rutile (001) TiO2/HfO2 SL, space group C2/m, 5 cation layers alternating with 1, stress-free, rutile prototype axes with b ≥ a / DFT-PBEsol (remark: not checked against measurements; the rutile cell can't hold a distortion that may lower it) / cell length a 4.638 angstrom / length of lattice vector b 4.638 angstrom / c 2.990 angstrom / cell volume per formula unit 32.17 Å³ / maximum deviation from 90° of the angles between lattice vectors 0.6 deg
clean TiN(100) with adsorbed NbCl5, molecular adsorption, coverage 0.86 nm⁻² / vdW-DF2 / d_min(Nb_ads-N_surf) 2.23 angstrom
InAs (F-43m) at a substitutional Be doping level of 6.6×10²⁰ cm⁻³ (In-site dopant fraction x = 3.7%), periodically repeated neutral impurity, at the pure host's r2SCAN+rVV10 lattice constants, SOC not included / LAK on r2SCAN geometries (remark: not checked against measurements) / rigid-band Fermi energy measured downward from the valence band edge of the dopant-free host at matched hole density 0.196 eV / electronic density of states at EF from the undoped band structure, held rigid with the same number of valence band holes 5.2e+21 per eV per cm³
orthorhombic (oIII, Pca2_1) HfO2 with 1.56% of its oxygen sites left vacant without charge compensation, +2% biaxially strained single-domain (111) film, Hf32O63 cell, axes 1 and 3 along the long axis and the fluorite-referenced polarization, respectively / DFT-PBEsol (remark: not checked against measurements) / C44 85 GPa / C55 73 GPa / C66 117 GPa
Gd-substituted wurtzite AlN (33.3% cation-site substitution), (0001) film, +2% epitaxial strain, one Al32Gd16N48 SQS supercell / r2SCAN+rVV10 (remark: not checked against measurements) / a-axis lattice parameter 3.417 angstrom / lattice parameter c 5.134 angstrom
AlAs, F substitutional on As (FAs), q = +2, F relaxed off-site, no electron–phonon scattering, defect density 1e20 cm⁻³ / HSE06 (partly with r2SCAN force constants) + T-matrix and Boltzmann transport (remark: the same calculation in r2SCAN missed its lab check on dopants that give free carriers) / mean phonon-defect scattering rate τ⁻¹ at 0.5 THz from the mass perturbation VM alone 0.0086 ns⁻¹ / mean phonon-defect scattering rate τ⁻¹ at 1 THz from the mass perturbation VM alone 0.14 ns⁻¹ / mean phonon-defect scattering rate τ⁻¹ at 1.5 THz from the mass perturbation VM alone 0.74 ns⁻¹ / mean phonon-defect scattering rate τ⁻¹ at 2 THz from the mass perturbation VM alone 2.6 ns⁻¹ / mean phonon-defect scattering rate τ⁻¹ at 3 THz from the mass perturbation VM alone 19 ns⁻¹ / mean phonon-defect scattering rate τ⁻¹ at 4 THz from the mass perturbation VM alone 56 ns⁻¹
Ge(001)-(2×1) with all other surface sites capped by H, reaction Si2H5* → SiH* + SiH4(g) (elimination from an adsorbed fragment; the group's SiH3 leaves with one of its own H atoms) at the two atoms of one dimer (Ge-Si2H5 and Ge-H), cell cross-section 2.56 nm² parallel to the surface / r2SCAN+rVV10 (remark: not checked against measurements) / forward barrier from the beginning of the reaction path 1.88 eV / reverse reaction barrier relative to the adsorbed product state 0.09 eV / energetic span δE, max(Ej − Ei) with state j after state i, desorption included 2.03 eV
clean Ru(0001), reaction N2H4 → NHNH2* + H* (dissociative adsorption), cell cross-section 1.01 nm² parallel to the surface / RPBE//r2SCAN+rVV10 (remark: r2SCAN+rVV10 missed its lab check on barriers) / transition-state energy relative to the adsorbed state 0.93 eV / transition-state energy relative to the separated reactants 0.16 eV / backward reaction barrier 1.53 eV
indium gallium oxide (amorphous, 1 In per 1 Ga), In atom (bonded to 5 O; 2.62 Å from the defect) at interstitial H (charge -1; as a hydroxyl; nearest metals In at 2.6 Å, In at 2.7 Å, Ga at 2.8 Å, In at 2.8 Å and In at 3.0 Å) / DFT (r2SCAN) (remark: not checked against measurements; a learned potential made the glass; the structure isn't a minimum in HSE06; metals trap two of the electrons, and in HSE06 such forms are almost never as stable as charge +1; includes a lasting rearrangement of the glass; without the cell's charged background, about 0.2 eV higher per unit of positive charge; with the core hole its sign may differ) / initial-state In 1s binding energy relative to the average for indium in the defect-free film 0.37 eV / In 1s binding energy shift in the initial-state approximation, relative to the same atom without the defect 0.40 eV
monoclinic ZrO2(-111) hydroxylated to 4.5 bridged OH groups/nm², C atom (in C5HF6O2; bonded to O and 2 C; one of 2 alike) of reacted hexafluoroacetylacetone (enol) (split into C5HF6O2 (on Zr) and H (on O)), adsorption density 0.75 nm⁻² / HSE06 ΔSCF on r2SCAN+rVV10 geometries (remark: its lab check passed, but had no case like this; other products may be lower; less sure, as electrons probably drifted into a level that the hole pulls down) / C 1s BE (vs. E_vac of the adsorbate-free surface, one-point calibration to experiment) 293.03 eV
gaseous MoCp2Cl⁻, singlet, anion of: chlorobis(cyclopentadienyl)molybdenum / ωB97X-D3(BJ) / vibrational zero-point energy 4.621 eV
gas-phase dissociation SiHEt3 → SiEt3 + H / r2SCAN-D4//ωB97X-D3(BJ) (remark: not checked against measurements) / bond cleavage energy at 0 K 3.80 eV
SiHMe3 adsorbed on dried amorphous SiO2, with strained, exposed Si and 1.4 free OH per nm², coverage 0.69 per nm², reacted: split into SiC3H9 (on O) and H (on Si), 1 Si-H bond opened / ωB97M-V//r2SCAN+rVV10 (remark: the same calculation in r2SCAN+rVV10 missed its lab check; one small patch, and a learned potential made the glass; the surface is metastable, as it has a lower form; other products may be lower) / reactive adsorption energy from the gas (negative if exothermic) -3.14 eV
NiAl (space group Pm-3m), free-standing 0.85 nm diameter [111] nanowire, 24 atoms per repeat, as Al12Ni12 / DFT (r2SCAN) (remark: not checked against measurements) / E − E_bulk per atom at 0 K 0.743 eV atom⁻¹ / excess energy per unit nominal surface area at 0 K 2.16 J/m2
elementary step CHCHCCCH2CHC* + O* → CCHCH2CCCHC* + OH* on Ir(111) / optB88-vdW//rev-vdW-DF2 (remark: not checked against measurements) / surface reaction energy ΔE, each adsorbate in its own cell 0.59 eV
reaction NiCp(NO)(g) + 2 SiH3CH3(g) → NiSi2(s) + CpH(g) + 3/2 H2(g) + NO(g) + 2 CH4(g) / RPBE//rev-vdW-DF2 (remark: this method missed its lab check, putting depositions too far uphill) / E_elec(products) − E_elec(reactants) -0.60 eV / Gibbs free energy change at 200 °C for gaseous reactants and products each at 1 bar -1.89 eV / Gibbs free energy change at 300 °C for gaseous reactants and products each at 1 bar -2.17 eV / Gibbs free energy change at 400 °C for gaseous reactants and products each at 1 bar -2.44 eV
gaseous Cu(hfac)(vtms)⁺, doublet, cation of: (hexafluoroacetylacetonato)(vinyltrimethylsilane)copper / ωB97X-D3(BJ) / largest O-Cu-vtms angle 163 degrees
non-crystalline In–Ga–Zn oxide with [In]:[Ga]:[Zn] = 1:3:6, O atom (bonded to 1 In, 1 Ga and 1 Zn; 3.88 Å from the defect) at an O vacancy (charge +2; the missing O was bonded to 2 In, 1 Ga and 1 Zn; nearest metals In at 2.0 Å, Zn at 2.2 Å, Ga at 2.3 Å, In at 2.7 Å and Zn at 3.3 Å) / HSE06 on r2SCAN geometries (remark: such values missed their lab check; a learned potential made the glass; includes a lasting rearrangement of the glass) / ¹⁷O quadrupole coupling constant (C_Q) 6.33 MHz
gas-phase dissociative electron attachment e⁻ + Te(SiMe3) → Te + SiMe3⁻ / PBE0-D3(BJ)//ωB97X-D3(BJ) (remark: not checked against measurements) / thermodynamic threshold energy at 0 K 2.21 eV
polar orthorhombic (Pca21) Hf0.5Zr0.5O2 with Gd on 6.25% of the cation sites and compensating vacancies on 1.56% of the O sites, (111) film at +2% biaxial strain, one quasi-random Hf15Zr15Gd2O63 cell, single domain, axis 1 the long one and 3 along the polarization as counted from fluorite / DFT-PBEsol (remark: not checked against measurements) / C44 73 GPa / C55 54 GPa / C66 92 GPa
otherwise hydrogen-covered silicon (110) face, band of the Si-Si stretch of SiH2 bonded to two Si (mixed with the Si-Si stretch of SiH3 bonded to Si; motion of the slab's own bonds; one mode per cell) at the reacting site before the step Si2H5* → SiH* + SiH4(g) (at two bonded surface atoms (Si-Si2H5 and Si-H)), cell covering 1.3 square nanometres / DFT-PBEsol / average bond length for the stretching mode 2.352 angstrom
non-crystalline In–Ga–Zn oxide with [In]:[Ga]:[Zn] = 2:1:1, Ga atom (bonded to 4 O; 3.89 Å from the defect) at interstitial H (charge -1; as H on metal; nearest metals Zn at 1.6 Å, Ga at 1.8 Å, In at 3.0 Å, In at 3.2 Å and Zn at 3.3 Å) / HSE06 on r2SCAN geometries (remark: such values missed their lab check; a learned potential made the glass; usually not the lowest form at this charge) / ⁷¹Ga quadrupole coupling constant (C_Q) -9.1 MHz
the reaction Ru(CH3C(CH2)CH3)Cl3* → RuCl3* + CH3C(CH2)CH3* on Al-terminated RuAl(100) / rev-vdW-DF2 (remark: this method puts whole depositions too far uphill; a bond is so stretched that an adsorbate may be little more than its pieces) / surface reaction energy ΔE, each adsorbate in its own cell 0.76 eV
the gas-phase reaction InMe2(CF3) → InMe2 + CF3 / PBE0-D3(BJ) / reactant In-C distance to the leaving group 2.245 angstrom / total WMBO to the leaving ligand 0.72 / relaxed force constant of the cleaved bond, before cleavage 155 N/m / atoms-in-molecules (AIM) charge on the leaving ligand in the reactant -0.56 e / electronic dissociation energy to unrelaxed fragments 299 kJ/mol